[LAK with a full core hole on r2SCAN geometries] a-In-Zn-O (cation ratio In:Zn = 1:5), O atom (neighbours Zn at 1.89 Å (which has 3 O), Zn at 1.95 Å (4 O), Zn at 2.10 Å (5 O), In at 2.19 Å (5 O)), quenched structure 6, no defects, broadening of 1 eV, energy axis shifted so the ZnO peak matches experiment (remark: not checked against measurements; a learned potential made the glass): peak cross-section of the O K-edge absorption (1st of 4 peaks) = 0.88 Mb, peak cross-section of the O K-edge absorption (2nd of 4 peaks) = 0.87 Mb, peak cross-section of the O K-edge absorption (3rd of 4 peaks) = 0.74 Mb, peak cross-section of the O K-edge absorption (4th of 4 peaks) = 0.64 Mb
[LAK with a full core hole on r2SCAN geometries] a-In–Ga–Zn–O with cation ratio In:Ga:Zn = 2:3:1, O atom (neighbours Ga at 1.88 Å (which has 4 O), Ga at 1.88 Å (4 O), Ga at 1.89 Å (5 O)), quenched structure 3, no defects, broadening of 1 eV, energy axis shifted so the ZnO peak matches experiment (remark: not checked against measurements; a learned potential made the glass): peak cross-section of the O K-edge absorption (1st of 3 peaks) = 1.27 Mb, peak cross-section of the O K-edge absorption (2nd of 3 peaks) = 1.02 Mb, peak cross-section of the O K-edge absorption (3rd of 3 peaks) = 0.39 Mb
[LAK with a full core hole on r2SCAN geometries] amorphous InGaZnO4 with a low mass density of 5.53 g cm⁻³, O atom (neighbours Ga at 1.87 Å (which has 5 O), Ga at 1.90 Å (5 O), Zn at 1.93 Å (4 O)), quenched structure 7, no defects, broadening of 1 eV, energy axis shifted so the ZnO peak matches experiment (remark: not checked against measurements; a learned potential made the glass): peak cross-section of the O K-edge absorption (1st of 2 peaks) = 1.25 Mb, peak cross-section of the O K-edge absorption (2nd of 2 peaks) = 0.74 Mb
[LAK with a full core hole on r2SCAN geometries] a-In-Ga-O (cation ratio In:Ga = 1:1), O atom (of a hydroxyl; neighbours Ga at 2.10 Å (which has 5 O), In at 2.19 Å (6 O), In at 2.28 Å (6 O); H at 0.975 Å; 0.98 Å from the defect) at interstitial H (charge +1; as a hydroxyl; nearest metals In at 2.5 Å, Ga at 2.7 Å, In at 2.7 Å, In at 2.8 Å and Ga at 2.9 Å), convolved with a 1 eV broadening function, energies calibrated on the observed peak of ZnO (remark: not checked against measurements; a learned potential made the glass): peak cross-section of the O K-edge absorption (the only peak) = 1.31 Mb
[r2SCAN with half a core hole] a-In-Ga-O (cation ratio In:Ga = 1:5), O atom (neighbours Ga at 1.93 Å (which has 6 O), In at 2.04 Å (6 O), In at 2.13 Å (5 O)), quenched structure 7, no defects, broadening of 1 eV, energy axis shifted so the ZnO peak matches experiment (remark: not checked against measurements; a learned potential made the glass): peak cross-section of the O K-edge absorption (1st of 3 peaks) = 0.68 Mb, peak cross-section of the O K-edge absorption (2nd of 3 peaks) = 0.82 Mb, peak cross-section of the O K-edge absorption (3rd of 3 peaks) = 1.20 Mb
[LAK with a full core hole on r2SCAN geometries] a-Ga-Zn-O (cation ratio Ga:Zn = 1:5), O atom (neighbours Ga at 1.84 Å (which has 4 O), Zn at 1.94 Å (4 O), Zn at 2.08 Å (5 O), Zn at 2.32 Å (5 O)), quenched structure 3, no defects, broadening of 1 eV, energy axis shifted so the ZnO peak matches experiment (remark: not checked against measurements; a learned potential made the glass): peak cross-section of the O K-edge absorption (1st of 2 peaks) = 0.96 Mb, peak cross-section of the O K-edge absorption (2nd of 2 peaks) = 0.85 Mb
[r2SCAN with a full core hole] amorphous In-Ga oxide (In:Ga = 2:1), O atom (neighbours Ga at 1.99 Å (which has 4 O), In at 2.16 Å (5 O), In at 2.20 Å (5 O), In at 2.28 Å (4 O); 3.99 Å from the defect) at an O vacancy (charge 0; the missing O was bonded to 3 In; nearest metals In at 1.7 Å, In at 2.0 Å, In at 2.2 Å, In at 3.2 Å and In at 3.3 Å), 1 eV broadening, energy scale calibrated to ZnO's measured peak (remark: not checked against measurements; a learned potential made the glass): peak cross-section of the O K-edge absorption (1st of 3 peaks) = 1.03 Mb, peak cross-section of the O K-edge absorption (2nd of 3 peaks) = 0.80 Mb, peak cross-section of the O K-edge absorption (3rd of 3 peaks) = 0.54 Mb
[LAK with a full core hole on r2SCAN geometries] a-In–Ga–Zn–O with cation ratio In:Ga:Zn = 10:1:1, O atom (neighbours Zn at 1.88 Å (which has 3 O), In at 2.18 Å (5 O), In at 2.29 Å (6 O), In at 2.36 Å (6 O); 2.85 Å from the defect) at an O vacancy (charge +2; the missing O was bonded to 2 In and 1 Zn; nearest metals In at 2.4 Å, Zn at 2.5 Å, In at 2.6 Å, In at 3.3 Å and In at 3.6 Å), convolved with a 1 eV broadening function, energies calibrated on the observed peak of ZnO (remark: not checked against measurements; a learned potential made the glass; the structure isn't a minimum in HSE06; includes a lasting rearrangement of the glass): peak cross-section of the O K-edge absorption (1st of 2 peaks) = 0.82 Mb, peak cross-section of the O K-edge absorption (2nd of 2 peaks) = 0.85 Mb
[r2SCAN with a full core hole] a-In-Zn-O (cation ratio In:Zn = 5:1), O atom (neighbours In at 2.06 Å (which has 6 O), In at 2.07 Å (5 O), In at 2.13 Å (5 O)), quenched structure 6, no defects, broadening of 1 eV, energy axis shifted so the ZnO peak matches experiment (remark: not checked against measurements; a learned potential made the glass): peak cross-section of the O K-edge absorption (1st of 3 peaks) = 0.88 Mb, peak cross-section of the O K-edge absorption (2nd of 3 peaks) = 0.76 Mb, peak cross-section of the O K-edge absorption (3rd of 3 peaks) = 0.69 Mb
[r2SCAN with a full core hole] a-In–Ga–Zn–O with cation ratio In:Ga:Zn = 3:1:1, O atom (neighbours In at 2.07 Å (which has 5 O), In at 2.10 Å (6 O), In at 2.10 Å (5 O)), quenched structure 5, no defects, broadening of 1 eV, energy axis shifted so the ZnO peak matches experiment (remark: not checked against measurements; a learned potential made the glass): peak cross-section of the O K-edge absorption (1st of 5 peaks) = 0.72 Mb, peak cross-section of the O K-edge absorption (2nd of 5 peaks) = 0.74 Mb, peak cross-section of the O K-edge absorption (3rd of 5 peaks) = 0.71 Mb, peak cross-section of the O K-edge absorption (4th of 5 peaks) = 0.41 Mb, peak cross-section of the O K-edge absorption (5th of 5 peaks) = 0.39 Mb
[r2SCAN with a full core hole] a-In–Ga–Zn–O with cation ratio In:Ga:Zn = 1:1:4, O atom (neighbours Ga at 1.86 Å (which has 4 O), Zn at 1.92 Å (4 O), In at 2.09 Å (6 O)), quenched structure 5, no defects, broadening of 1 eV, energy axis shifted so the ZnO peak matches experiment (remark: not checked against measurements; a learned potential made the glass): peak cross-section of the O K-edge absorption (1st of 2 peaks) = 0.93 Mb, peak cross-section of the O K-edge absorption (2nd of 2 peaks) = 1.21 Mb
[LAK with a full core hole on r2SCAN geometries] amorphous In-Ga-Zn oxide (In:Ga:Zn = 4:1:1), O atom (neighbours Ga at 1.88 Å (which has 4 O), In at 2.20 Å (5 O), In at 2.22 Å (6 O), In at 2.32 Å (6 O)), defect-free, quenched sample 7, 1 eV broadening, energy scale calibrated to ZnO's measured peak (remark: not checked against measurements; a learned potential made the glass): peak cross-section of the O K-edge absorption (1st of 3 peaks) = 1.22 Mb, peak cross-section of the O K-edge absorption (2nd of 3 peaks) = 0.87 Mb, peak cross-section of the O K-edge absorption (3rd of 3 peaks) = 0.66 Mb
[r2SCAN with half a core hole] a-In–Ga–Zn–O with cation ratio In:Ga:Zn = 1:4:1, O atom (neighbours Ga at 1.94 Å (which has 4 O), Ga at 1.95 Å (4 O), Ga at 2.06 Å (5 O), Zn at 2.31 Å (5 O)), quenched structure 1, no defects, broadening of 1 eV, energy axis shifted so the ZnO peak matches experiment (remark: not checked against measurements; a learned potential made the glass): peak cross-section of the O K-edge absorption (the only peak) = 1.45 Mb
[r2SCAN with half a core hole] a-Ga-Zn-O (cation ratio Ga:Zn = 2:1), O atom (neighbours Ga at 1.90 Å (which has 4 O), Ga at 1.91 Å (4 O), Ga at 1.92 Å (4 O)), quenched structure 7, no defects, broadening of 1 eV, energy axis shifted so the ZnO peak matches experiment (remark: not checked against measurements; a learned potential made the glass): peak cross-section of the O K-edge absorption (1st of 2 peaks) = 1.45 Mb, peak cross-section of the O K-edge absorption (2nd of 2 peaks) = 1.30 Mb
[LAK with a full core hole on r2SCAN geometries] amorphous In-Ga-Zn oxide (In:Ga:Zn = 3:2:1), O atom (neighbours Ga at 2.07 Å (which has 5 O), In at 2.13 Å (6 O), In at 2.16 Å (6 O), In at 2.27 Å (6 O)), defect-free, quenched sample 7, 1 eV broadening, energy scale calibrated to ZnO's measured peak (remark: not checked against measurements; a learned potential made the glass): peak cross-section of the O K-edge absorption (1st of 2 peaks) = 0.98 Mb, peak cross-section of the O K-edge absorption (2nd of 2 peaks) = 0.82 Mb
[r2SCAN with half a core hole] a-In-Ga-O (cation ratio In:Ga = 1:2), O atom (neighbours Ga at 2.02 Å (which has 4 O), In at 2.10 Å (5 O), Ga at 2.20 Å (5 O), In at 2.23 Å (5 O); 2.4 Å from the defect) at an O vacancy (charge 0; the missing O was bonded to 3 In and 1 Ga; nearest metals Ga at 1.8 Å, In at 2.0 Å, In at 2.0 Å, In at 2.8 Å and In at 3.6 Å), convolved with a 1 eV broadening function, energies calibrated on the observed peak of ZnO (remark: not checked against measurements; a learned potential made the glass): peak cross-section of the O K-edge absorption (1st of 3 peaks) = 1.39 Mb, peak cross-section of the O K-edge absorption (2nd of 3 peaks) = 0.81 Mb, peak cross-section of the O K-edge absorption (3rd of 3 peaks) = 0.47 Mb